Calculated properties

Calculations on the indium nitride(110) surface in F-43m, #216 (slab thickness = 14.1 Å) with PBEsol yield a valence band maximum below the vacuum level of 5.22 eV. Calculations on the (100) surface of LaAuAl3 in I4mm (4.4 Å film) with vdW-DF-cx (remark: doubtful: it includes the strain energy of another functional's geometry) yield a surface energy γ of 1.55 J m⁻². With PBEsol, we obtain for a 2D slab of B3PN2 a mean in-plane stiffness (2D Young's modulus) of 208.5 N/m. Calculations on barium monoferrite (Fe2BaS4) with PBE yield a lattice parameter along the a axis of 7.757 Å and a c lattice constant of 5.214 Å. Experimentally, it has a = 7.678, c = 5.292 Å (β). With WC, we obtain for the ordered ZnS0.5Se0.5(11-20) surface in R3m, #160 (slab thickness = 4.0 Å) a theoretical E_g (direct) of 2.826 eV. Calculations on W4Ta2C3N3 in Cm, #8 with PBEsol yield an average DOS within approximately ±0.4 eV of the Fermi level of 0.174 states/eV per atom and a mixing enthalpy with respect to Amm2 TaW2N3 and Amm2 TaW2C3 of -166.4 meV per atom. Calculations on HfTiCN in R3m, #160 with PBE (remark: doubtful: it includes the strain energy of another functional's geometry) yield an E_f of -1.46 eV atom⁻¹. With r2SCAN, we obtain for SnGeBiSb3Te8 in Pm, #6 a volumetric mass density of 6.518 g cm⁻³, an average distance from each atom to its closest neighbor of 2.921 Å, a lattice parameter along the a axis of 7.479 Å, a lattice parameter b of 4.344 Å, a c lattice constant of 14.27 Å and a lattice angle β of the conventional cell of 101.1 °. With LDA, we obtain for a neutral Zr vacancy in ZrTi3Si4 in Pm (32-atom cell) an average DOS within approximately ±0.4 eV of the Fermi level of 0.504 states/eV per atom. Calculations on indium gallium sulfide (InGaS3) in R32, #155 with PBE yield an elastic tensor component C33 of 123.1 GPa and an elastic tensor component C44 of 18.79 GPa. With LAK, we obtain for a 2D slab of ordered Sn0.5Ge0.5Se2 an electron affinity (EA) of 5.34 eV. Calculations on ordered Mg0.25Hg0.75Te in P-43m, #215 with PBEsol yield a volumetric mass density of 6.896 g cm⁻³, an average distance from each atom to its closest neighbor of 2.801 Å, a lattice parameter along the a axis of 6.492 Å, a mean nearest-neighbour (NN) distance of magnesium for a coordination number of 4 of 2.791 Å and a mean nearest-neighbour (NN) distance of mercury for a coordination number of 4 of 2.818 Å. Calculations on ordered Mg0.75Zn0.25O in R-3m, #166 with MACE-MPA-0 (machine-learned potential) yield a volume per atom of 9.8 Å³/atom. Calculations on Ni2TiSnO6 in R3 with PBEsol yield a lattice parameter along the a axis of 5.132 Å, a c lattice constant of 13.70 Å, a volumetric mass density of 6.056 g cm⁻³, an average distance from each atom to its closest neighbor of 1.959 Å and a mean nearest-neighbour (NN) distance of nickel for a coordination number of 6 of 2.053 Å. With LDA, we obtain for the B2 nickel monoaluminide(110) surface in Pm-3m, #221 (slab thickness = 8.0 Å) a surface energy γ of 1.87 J m⁻². Calculations on the FeB-type hafnium monosilicide(001) surface (slab thickness = 10.3 Å) with LDA yield an average DOS within approximately ±0.2 eV of the Fermi level of 0.620 states/eV per atom. Calculations on the ordered In0.5Al0.5P(11-20) surface in P3m1, #156 (slab thickness = 8.0 Å) with PBEsol yield a valence band maximum below the vacuum level of 5.61 eV. Calculations on ordered Sn0.5Ge0.25Si0.25 in Cm, #8 with SevenNet-l3i5 (machine-learned potential) yield a mixing enthalpy with respect to R3m Ge3Si and R3m Sn3Si of -7.071 meV per atom. With PBEsol, we obtain for the intermetallic LaY2(11-20) surface in P-6m2, #187 (slab thickness = 7.2 Å) an average DOS within approximately ±0.2 eV of the Fermi level of 1.732 states/eV per atom. Calculations on the point defect S_Br in Mg3F2Br4 in I4/mmm, #139 (1 in every 16 substituted) with PBEsol yield a substitutional energy of 2.28 eV. Calculations on Hg3AsSe3SI in P63mc, #186 with PBEsol+D3(BJ) yield a harmonic mean of the directional hole effective masses of 1.277 m0. Calculations on titanium tantalum oxide (TiTa3O8) in P2/m, #10 with PBE yield a magnetization M of 0.05 μ_B/atom. With PBEsol, we obtain for the L12 Ni3Cu(111) surface (slab thickness = 10.1 Å) a magnetization M of 0.38 μ_B/atom. Calculations on the point defect Bi_Ru in rutile-type ruthenium dioxide (25% Bi doping) with PBEsol yield an average DOS within approximately ±0.4 eV of the Fermi level of 0.640 states/eV per atom.